Simulation summary

[DD-PBE0 on HSE06 geometries] zircon-type O₄SiZr, oxygen divacancy, charge +1, spin 1/2, about C2v symmetry, nucleus: Zr with 6 O at 2.11 to 2.23 Å, 2.95 Å from the atom with the most spin (remark: hardly checked against measurements for such a metal; much of the isotropic part may be the PAW potential's error; the isotropic part is numerically unsure by about 3 MHz; the orbital term is left out, and may be large; the isotropic part lacks core polarization): ⁹¹Zr isotropic hyperfine coupling constant = 36.3 MHz
[ωB97M-V/SMD//B3LYP-D4] the aqueous cleavage of the Ge-Ge bond of GeH(GeH3)2-GeH3 (a cluster model of germanium) by OH⁻ with N(CH3)4⁺, 3 further explicit waters, etchant at 1 mol/L, its parts already together, direct path with no adduct (remark: this method missed its lab check): electronic energy of the entrance-channel complex relative to the separated-reactant asymptote = -33.6 kJ mol⁻¹, ΔEel(INT, bond cleaved, new group on the central atom) vs. separated reactants = 12.7 kJ mol⁻¹, electronic energy ΔE of the second TS (transfer of H) measured from the separated reactants = 54.5 kJ mol⁻¹, electronic energy of the exit-channel complex relative to the separated-reactant asymptote = -9.8 kJ mol⁻¹
[TASK on r²SCAN geometries] silicon-doped α-Ga₂O₃, R-3c, with Si substituting for 1.56% of the Ga atoms (6.5×10²⁰ /cm³), neutral dopants in a periodic supercell, undoped r2SCAN lattice parameters, without SOC (remark: not checked against measurements): impurity potential seen by electrons 1.04 eV from EC at a crystal momentum transfer of 0.59 Å⁻¹ (rms matrix element × V_cell) = 14 eV Å³
[r²SCAN+rVV10] hydroxylated monoclinic HfO2(-111), with 2.3 terminal OH, 2.3 bridging OH and 2.3 H2O per nm², surface Hf atom (bonded to 6 O, and to O of the adsorbate; 2.0 Å below the adsorbate-free surface's top heavy atom) beside adsorbed atomic O, coverage 0.76 per nm²: Hf-O bond length (min) = 2.01 Å, maximum bond distance r_max(Hf–O) = 2.28 Å, d(Hf–O_ads) = 2.12 Å
[DD-PBE0] low-density amorphous InGaZnO₄ (5.24 g/cm³) with one O atom replaced by Cl, O site, first coordination shell in the undefected structure: 2 Ga (1.81, 1.86 Å) + 1 Zn (2.00 Å) (remark: a learned potential made the glass; not checked against measurements; one site in one model; a lower form exists): Fermi level, counted upwards from the conduction band minimum, at which the ion takes two electrons and parts into a neutral O vacancy and a distant ion (charge +1) = -0.05 eV
[rev-vdW-DF2] Ge(100)-(2×1), with one SH and one H on each dimer, and every SH on the same side of the row, band of the Mo-S stretch of S bonded to Ge and Mo (one mode per cell) at the reacting site after the step S-H* + MoO2Cl2 → S-MoO2Cl* + HCl, 1.3 nm² cell (remark: not checked against measurements; the product may have lower forms): infrared intensity I⊥ (per cell, field perpendicular to the surface plane) = 0.2 km/mol
[scalar-relativistic CCSD(T)] isolated Sr⁰–Tc⁰ atom pair, lowest-energy electronic solution found, head-on encounter, energy as ECM (remark: not checked against measurements): minimum approach distance at an energy of 10 eV = 1.638 Å, minimum approach distance at an energy of 30 eV = 1.410 Å, minimum approach distance at an energy of 100 eV = 1.144 Å, minimum approach distance at an energy of 300 eV = 0.908 Å, minimum approach distance at an energy of 1000 eV = 0.656 Å, minimum approach distance at an energy of 3000 eV = 0.4675 Å
[rev-vdW-DF2] reaction Ni(dmap)2* → Ni(dmap)* + dmap* on Al-terminated Ni2Al3(10-11), dmap: 1-dimethylamino-2-propoxide (remark: this method puts whole depositions too far uphill): ΔrE for separately adsorbed species = -0.92 eV
[r2SCAN] GaP (F-43m) with S replacing 1.56% of the P atoms (3.9×10²⁰ cm⁻³), periodic dopants in charge state q = 0, undoped lattice parameters from r2SCAN (remark: not checked against measurements): change in the Fermi level's height above the CBM on including SOC (rigid bands of the undoped host filled with as many electrons) = 0.000 eV
[DD-r²SCAN] rutile TiO2 (space group P42/mnm), Au on Ti's site, net spin 1 μB at charge 0 and 0 μB at charge -1, in a metastable form at charge 0 and -1 (remark: one charge is never the lowest (negative U); depends on the cell's size; a lower state was found): ΔQ in the one-dimensional configuration coordinate diagram (0/-1) = 1.45 amu^½ Å, largest atomic displacement between the 0 and -1 charge states = 0.13 Å
[HSE06] HfO₄Zr (space group Pc), complex of a substitutional Ga impurity at the Hf site and a substitutional Sc impurity at the Hf site, polar orthorhombic phase, Hf and Zr in alternate (001) planes, charge -1, spin 1/2, about C1 symmetry, nucleus: Sc with 7 O at 2.05 to 2.41 Å, part of the defect, 2.41 Å from the atom with the most spin (remark: not checked against measurements; this charge is never the stable one; the sign means little, as η is near 1): nuclear quadrupole coupling constant of ⁴⁵Sc = 15.5 MHz, nuclear quadrupole coupling asymmetry η = 0.92
[HSE06] hexagonal GaN, substitutional Pb impurity at the Ga site, charge 0, spin 1/2, about C3v symmetry, nucleus: Ga with 4 N at 1.95 to 1.96 Å, 2.92 Å from the atom with the most spin (remark: the isotropic part lacks core polarization): principal value of A(⁶⁹Ga) closest to zero = -6.20 MHz, gallium-69 hyperfine parameter along the principal axis of second-strongest coupling = -7.63 MHz, ⁶⁹Ga principal hyperfine coupling constant (largest in magnitude) = -7.63 MHz